Computed values

Al-doped rutile TiO₂ with 2 Al replacing Ti and 1 O vacancy per 16 formula units, pseudomorphic (101) film on IrO₂, lowest-energy arrangement identified, monoclinic Cm by DD-PBE0 on r2SCAN+rVV10 geometries (remark: not checked against measurements; the rutile cell can't hold a distortion that may lower it; functionals give different space groups; for one orientation of the dopants) -> calculated electronic band gap 3.34 eV
charge-compensated Sc-doped tetragonal HfO₂ (P42/nmc) with Sc on 6.25% of cation sites and vacancies on 1.56% of O sites, in-plane lattice fixed to the polar phase's (001) plane at -2% biaxial strain, most stable orientation of this phase, one Hf₃₀Sc₂O₆₃ special quasirandom structure by PBEsol (remark: the same calculation in r2SCAN+rVV10 missed its lab check) -> ⟨ε^S⟩, static relative permittivity 46.1, static permittivity normal to the film at fixed strain, with its fourfold axis in the film's plane 67.1, minimum principal value of the static relative permittivity tensor at fixed strain 19.2, second-largest principal static permittivity at constant strain 50.1, highest principal static relative permittivity at constant strain 69.0
decomposition of surface-bound NHNH to 2 surface-bound NH fragments on the Mo(110) facet by RPBE//rev-vdW-DF2 (remark: not checked against measurements) -> reaction energy at infinite separation of the adsorbed species -2.42 eV
fcc Rh(100) with an ordered adlayer of one O atom per primitive surface cell, primitive surface cell by LAK + Boltzmann transport (remark: the same calculation in r2SCAN missed its lab check; the layer's order was imposed; the layer has no moiré or disorder to scatter from) -> surface diffuseness 1 − p (0 = fully specular) 0.414, one surface's contribution to (ρ − ρ0)d in a thick film 2.73 μΩ cm nm
amorphous ternary oxide containing indium and zinc in a mole ratio of 1 to 1, O atom (bonded to 1 In and 3 Zn; 3.27 Å from the defect) at an O vacancy (charge +2; the missing O was bonded to 2 In and 2 Zn; nearest metals Zn at 2.1 Å, In at 2.3 Å, In at 2.5 Å, Zn at 3.0 Å and Zn at 3.1 Å) by r2SCAN (remark: not checked against measurements; a learned potential made the glass; without the cell's charged background, about 0.2 eV higher per unit of positive charge; with the core hole its sign may differ) -> O 1s XPS binding energy shift (initial-state approximation) referenced to the mean of all O sites in the defect-free film -0.05 eV, initial-state O 1s core-level binding energy shift relative to the same atom in the defect-free structure -0.13 eV
alpha-quartz silica, V_Si-Liᵢ complex, -2 charge state, S = 1/2, symmetry close to C1 by PBEsol on HSE06 geometries (remark: HSE06, which gave the structure, may spread the hole too far) -> total spin population on the Li atoms 0.00 electrons, total spin population on the O atoms 0.98 electrons, total spin population on the Si atoms 0.02 electrons
amorphous InGaZnO4, O atom (bonded to 2 In and 2 Zn; 3.02 Å from the defect) at an O vacancy holding two H (charge +2; as one H on metal and a hydroxyl; the missing O was bonded to 1 In, 1 Ga and 1 Zn; nearest metals Zn at 1.9 Å, Ga at 2.0 Å, In at 2.5 Å, Ga at 2.7 Å and Ga at 3.1 Å) by LAK on r2SCAN geometries (remark: such values missed their lab check; a learned potential made the glass; the sign means little, as η is near 1) -> ¹⁷O NMR quadrupolar coupling parameter C_Q -1.88 MHz
peroxide state of self-trapped holes (charge +2) in amorphous In-Ga oxide with cation ratio In:Ga = 1:1, localized within a few Å of an O site at the valence band maximum, originally coordinated by three In at 2.04, 2.10 and 2.11 Å by HISS (remark: a learned potential made the glass; not checked against measurements, and a related check on crystals missed; a single hole may be bound too weakly; one site in one model) -> effective correlation energy U -0.02 eV
amorphous ternary oxide containing indium and zinc in a mole ratio of 1 to 3, 81 O atoms, pristine, quenched model 2 by r2SCAN (remark: not checked against measurements; a learned potential made the glass) -> mean O 1s core-level binding-energy shift in the initial-state approximation for the 3 sites coordinated by 2 In and 1 Zn, referenced to the mean of all O sites -0.47 eV, mean O 1s core-level binding-energy shift in the initial-state approximation for the 17 sites coordinated by 2 In and 2 Zn, referenced to the mean of all O sites 0.12 eV, mean O 1s core-level binding-energy shift in the initial-state approximation for the 5 sites coordinated by 3 In and 1 Zn, referenced to the mean of all O sites -0.07 eV, mean O 1s core-level binding-energy shift in the initial-state approximation for the 30 sites coordinated by 1 In and 3 Zn, referenced to the mean of all O sites 0.04 eV, mean O 1s core-level binding-energy shift in the initial-state approximation for the 7 sites coordinated by 1 In and 4 Zn, referenced to the mean of all O sites -0.11 eV, mean initial-state O 1s BE shift of the 15 atoms with 4 Zn nearest neighbors (vs. the overall O mean) -0.05 eV
gas-phase dissociation OiPr⁺ (rearranged) → Me2CO⁺ + H, parent molecule: isopropoxyl radical by ωB97M-V//ωB97X-D3(BJ) (remark: not checked against measurements) -> dissociation energy (T = 0 K) 4.44 eV
amorphous 4:2:3 indium-gallium-zinc oxide, Ga atom (neighbours O at 1.83, 1.89, 1.91, 1.99 and 2.17 Å; nearest metal Zn at 2.86 Å), pristine, quenched model 2 by r2SCAN ΔSCF (remark: not checked against measurements; a learned potential made the glass) -> Ga 2p chemical shift in binding energy, referenced to the average of all Ga sites in the defect-free film 0.07 eV
gas-phase dissociation RhMeF2⁻ → RhMeF + F⁻ by ωB97M-V//ωB97X-D3(BJ) (remark: not checked against measurements) -> dissociation energy (T = 0 K) 3.39 eV